Computed values

Q: What does PET-OMat-S+D3(BJ) (machine-learned potential) give for a neutral Sc vacancy in YSc$_{2}$InN$_{4}$ (Pmmm, No. 47) (32-atom cell, μ$_{i}$ = μ$_{i}$(pure element))?
A: The formation energy E$_{f}$ is 8.75 eV.

Q: What does r2SCAN give for GaAlPSb (Cm)?
A: The cell parameter a is 15.18 angstrom, the unit cell dimension b is 4.093 angstrom, the unit cell dimension c is 7.094 angstrom, the D$_{calc}$ is 4.234 g/cm^3, the mean NN distance is 2.451 angstrom and the angle β between the conventional lattice vectors a and c is 117.4 deg.

Task: estimate the r2SCAN result for Ba$_{2}$SrO$_{3}$ (Immm, No. 71).
Answer: enthalpy of formation -2.81 eV per atom

Q: What does LDA give for Si$_{3}$C$_{2}$Ge (Pmn2$_{1}$, No. 31)?
A: The density of states within about 0.4 eV of the Fermi energy is 0.128 states/eV per atom.

Q: What does r2SCAN give for the (110) surface of PdNi3B2 (Fmm2) (3.7 Å film)?
A: The electron work function is 4.73 eV.

Task: estimate the PBEsol result for Y-site La (next to 2 Au and 4 Se) in Y$_{5}$AuSe$_{4}$ (I4/m, No. 87) (on 1 of 20 sublattice sites).
Answer: substitution energy E$_{sub}$ 0.00 eV

Q: What does HSE06 give for the (100) surface of Sc2ZrIn (I4/mmm) (13.1 Å film)?
A: The calculated energy band gap is 0.00 eV.

Task: estimate the OFR2 result for TaNb (R$\bar{3}$m, No. 166).
Answer: enthalpy of formation 0.12 eV per atom